Computed values

extra germanium atom in organosilicate glass (SiCOH) in which every Si bears one methyl group, q = 0 e, averaged over the simulation cells by r2SCAN (remark: not checked against measurements; the glass is a bond-switching model; a lower path may be missing) -> migration barrier over 10 Å from the lowest-energy site 2.83 eV
Zn_i in amorphous Zn$_2$SiO$_4$, q = +2 e, averaged over the simulation cells by PBEsol on r2SCAN geometries (remark: not checked against measurements; a learned potential made the glass) -> migration barrier over 10 Å from the lowest-energy site 1.78 eV
an extra La atom in amorphous La2Si2O7, charge +3, mean over cells by DD-PBE0 on r2SCAN geometries (remark: not checked against measurements; a learned potential made the glass) -> migration barrier over 10 Å from the lowest-energy site 4.22 eV
Ni_i in amorphous InGaZnO$_4$, q = +3 e, averaged over the simulation cells by DD-PBE0 on r2SCAN geometries (remark: not checked against measurements; a learned potential made the glass; an electronic state is unsure; charge or spin leaves the guest in some cells) -> migration barrier over 10 Å from the lowest-energy site 2.88 eV